MgHg2ZnTe4 [Pmm2], -2% uniaxial strain along [001] by HSE06 => V/N 33.1 Å^3/atom